First-principles data

formula & space group & method & modulus of rigidity (G) [GPa] & E [GPa] \\
\hline
TiSi31 & I-43m & r2SCAN & 55 & 137 \\
CoCa15S16 & I4/mmm, #139 & r2SCAN & 43 & 105 \\